Simulation summary

r²SCAN run on B1 MgTe finished: net moment = 0.00 μB/atom
r2SCAN+U run on alpha-Sr2CrO4 (I4/mmm, tetragonal) finished: net moment = 0.00 μB/atom
r²SCAN run on brannerite-type MgV2O6 (C2/m, monoclinic) finished: net moment = 0.00 μB/atom
r²SCAN run on NbMn2NiP2 (Pmc21, orthorhombic) finished: net moment = 0.56 μB/atom
r²SCAN run on YAgO2 (R-3m, rhombohedral) finished: net moment = 0.00 μB/atom
r²SCAN run on Mn2Ir3Al (Cmmm) finished: net moment = 0.00 μB/atom
r2SCAN+rVV10 run on ordered SnTe0.25Se0.75 (Pm, monoclinic) finished: net moment = 0.00 μB/atom
r2SCAN+rVV10 run on AgHg2GaSe4 (I-42m, tetragonal) finished: net moment = 0.00 μB/atom
r2SCAN+U run on RbMgCl3 (P63/mmc, hexagonal) finished: net moment = 0.00 μB/atom
HSE run on wollastonite-type CaGeO3 finished: net moment = 0.00 μB/atom
r²SCAN run on Cu2InAlS4 (I-4, tetragonal) finished: net moment = 0.00 μB/atom
r2SCAN+U run on Bi2Mn2O7 (C2/m, monoclinic) finished: net moment = 0.00 μB/atom
r2SCAN+rVV10 run on ScO2 (C2/m, monoclinic) finished: net moment = 0.00 μB/atom
r²SCAN run on Cd2PtO4 (Pbam, orthorhombic) finished: net moment = 0.00 μB/atom
r2SCANh run on MnGe2Se4 (Pnma, orthorhombic) finished: net moment = 0.00 μB/atom
r²SCAN run on Sc3Ni6Ge2 (Im-3m, cubic) finished: net moment = 0.00 μB/atom
r²SCAN run on CuCd2AlSe4 (Cm, monoclinic) finished: net moment = 0.00 μB/atom
r²SCAN run on CuHg2AlS4 (I-42m, tetragonal) finished: net moment = 0.00 μB/atom
r²SCAN run on Ta2TeS2 (P21/m, monoclinic) finished: net moment = 0.00 μB/atom
r²SCAN run on Lu5Ni2Bi (I4/mcm, tetragonal) finished: net moment = 0.00 μB/atom
r²SCAN run on LaIrO5 (P-1, triclinic) (remark: the magnetic order is undecided) finished: net moment = 0.00 μB/atom
r²SCAN run on NbCoSi (Pnma) finished: net moment = 0.00 μB/atom
r2SCAN+rVV10 run on V3Te (Pm-3n, cubic) finished: net moment = 0.00 μB/atom
r2SCAN+U+rVV10 run on Sr2FeO3Br (P4/nmm, tetragonal) finished: net moment = 0.00 μB/atom
r2SCAN+rVV10 run on ordered CdTe0.875S0.125 (P-42m, tetragonal) finished: net moment = 0.00 μB/atom
r²SCAN run on Mn17Fe12 (I-43m, cubic) finished: net moment = 0.21 μB/atom
r²SCAN run on Ca2NdFeO6 (Pc, monoclinic) (remark: 4f moments left out) finished: net moment = 0.00 μB/atom
HSE run on Sc2V3O8 (C2/m, monoclinic) finished: net moment = 0.00 μB/atom
r2SCAN+U run on PbCuF6 (P-1, triclinic) finished: net moment = 0.00 μB/atom
vdW-DF-cx run on NdOsCl (P-3m1, trigonal) (remark: 4f moments left out) finished: net moment = 0.00 μB/atom
r2SCAN+rVV10 run on wurtzite LiBr finished: net moment = 0.00 μB/atom
r²SCAN run on As2TeSe2 (P21/c, monoclinic) finished: net moment = 0.00 μB/atom